Calculated properties

Calculations on the (11-20) surface plane of Mo3TaTi2 (#156) (6.8 Å thick) with HSEsol yield a calculated band gap of 0.0 eV.
Calculations on the neutral V_H defect in K2H6SnO6 (#148) (60-atom host supercell) with WC yield a net spin moment of the cell of 1 μB and a largest spin moment on one atom of 0.835 μB.
With vdW-DF3-opt1, we obtain for aluminium arsenate (AlAsO4) (#65) a calculated smallest direct gap of 1.082 eV.
With DFT-LDA, we obtain for the H_O defect in scheelite-type strontium molybdate (#88) (doped with 2.5% hydrogen) a calculated widest gap near the Fermi level of 3.247 eV and a calculated gap between filled and empty levels of 0.411 eV.
With BEEF-vdW, we obtain for the (100) surface plane of Al4Ni3Pt (#139) (10.3 Å thick) (remark: doubtful: it includes the strain energy of another functional's geometry) a surface energy of 1.5 J/m2.
Calculations on the (010) surface plane of Rh2Ta (#65) (11.9 Å thick) with r2SCAN meta-GGA yield a work function of 4.8 eV.
Calculations on the neutral Ag_i defect in Al3AgNiPt (#156) (vs. pure elements, 24 atoms/cell) with vdW-DF3-opt1 (remark: doubtful: it includes the strain energy of another functional's geometry) yield a defect formation energy of 1.5 eV.
Calculations on the neutral O_i defect in Ga2AgSe4 (#111) (vs. pure elements, 28 atoms/cell) with MACE-MPA-0 (machine-learned potential) yield a defect formation energy of -1.4 eV.
Calculations on the S_N defect in Ni2Mo3N (#213) (1 out of 4) with AM05 yield a density of states within about 0.4 eV of the Fermi level of 0.694 states/eV per atom.
With HSE06 hybrid DFT, we obtain for the (010) surface plane of MnCaF6 (#12) (8.6 Å thick) a largest spin moment on one atom of 2.624 μB.
With Stillinger-Weber (force field), we obtain for ordered HgSe0.2Te0.8 (#82) a volume of 33 Å³/atom.
With HSE06+D3(BJ), we obtain for NbVI6 (P-31m) a calculated widest gap near the Fermi level of 0.875 eV, a calculated gap between filled and empty levels of 0.875 eV and a largest spin moment on one atom of 2.553 μB.
With B3LYP, we obtain for B4P3Sb (#38) a calculated widest gap near the Fermi level of 1.769 eV and a calculated gap between filled and empty levels of 1.769 eV.
With TM, we obtain for the (100) surface plane of TiHf2N3 (#11) (10.8 Å thick) a density of states within about 0.2 eV of the Fermi level of 0.408 states/eV per atom.
Calculations on the (100) surface plane of WNb (#129) (11.3 Å thick) with r2SCAN meta-GGA yield a density of states within about 0.2 eV of the Fermi level of 0.780 states/eV per atom.
Calculations on ordered InP0.2As0.8 (#44) with GW (G₀W₀@r2SCAN) yield a calculated smallest direct gap of 0.525 eV.
Calculations on a neutral P interstitial in In3Al5PAs7 (Pm) (32-atom cell, from the pure elements) with DFT (PBEsol) yield a defect formation energy of 2.7 eV.
Calculations on the (100) surface plane of Rh3BSn (#140) (11.4 Å thick) with r2SCAN+SOC yield a density of states within about 0.2 eV of the Fermi level of 0.396 states/eV per atom.
Calculations on the (100) surface of SrIr2In2 (I4/mmm) (6.7 Å film) with r2SCAN meta-GGA yield a mean distance to the nearest neighbour of 2.686 Å, a distance between the film's outermost nuclei of 4.726 Å and a shortest distance between two atoms of 2.407 Å.
With PET-OMat-S (machine-learned potential), we obtain for the (010) surface of Sc6NiGa5 (Cmmm) (20.8 Å film) a surface energy of 1.1 J/m2.
With DFT (PBEsol), we obtain for the (11-20) surface plane of CuMgAs (#186) (6.1 Å thick) a mean distance to the nearest neighbour of 2.509 Å, a distance between the film's outermost nuclei of 4.569 Å and a shortest distance between two atoms of 2.424 Å.
Calculations on the neutral V_Co defect in CoIr2Mo (#38) (32-atom host supercell) with r2SCAN meta-GGA yield a density of states within about 0.4 eV of the Fermi level of 0.631 states/eV per atom, a spin polarisation near the Fermi level of 4.10 %, a net spin moment of the cell of 8.753 μB and a largest spin moment on one atom of 1.635 μB.
Calculations on the (001) surface plane of GeSi2O6 (#15) (9.0 Å thick) with vdW-DF3-opt1 (remark: doubtful: it includes the strain energy of another functional's geometry) yield a surface energy of 1.9 J/m2.
With PET-OMat-S (machine-learned potential), we obtain for the neutral V_Zn defect (5-fold site) in Ga4Zn3PtLa2 (#115) (vs. pure elements, 40 atoms/cell) a defect formation energy of 1.0 eV.